DFT results

MgZnSe2 (R3m, rhombohedral), -3.6% biaxial strain parallel to (0001) / RS-DDH / calculated smallest direct gap 2.947 eV
TiNbGe (P4/nmm) / DFT (PBEsol) (remark: doubtful) / Drude plasma energy (along c) 2.912 eV / resistivity times mean free path, ρλ (along c) 24.67 10⁻¹⁶ Ω m²